When a pair made of a substitutional O impurity at the N site and a substitutional Si impurity at the Al site in AlN (aluminium nitride) (charge -1, spin 1/2, about Cs symmetry, nucleus: Al with 1 O at 1.82 Å and 3 N at 1.90 to 1.98 Å, 2.87 Å from the atom with the most spin, mean of 2 alike) is calculated with DD-PBE0 on HSE06 geometries, the ²⁷Al quadrupolar coupling constant is -3.73 MHz and the local spin population from Voronoi analysis is 0.122 electrons.
We ran PBEsol on HSE06 geometries on Ru in an interstitial position in alpha-aluminum(III) oxide (charge -1, spin 1/2, about C1 symmetry, nucleus: Al with 6 O at 1.86 to 2.05 Å, 2.88 Å from the atom with the most spin) (remark: this charge is never the stable one) and found that its ²⁷Al quadrupolar coupling constant is -6.69 MHz and its local spin population from Voronoi analysis is 0.016 electrons.